- the Σ51 (551)[1-10] symmetric tilt grain boundary in fcc Cu, pulled along its normal at 0 K with the lateral lattice held, 48-site bicrystal 2.5 Å across at its narrowest with boundaries 12 Å apart: PBEsol (remark: not checked against measurements; the boundary rearranged before its highest stress; too small to tell from the scatter between runs) (σ_max − σ_max,bulk)/σ_max,bulk, bulk pulled the same way in its primitive cell -9.4 %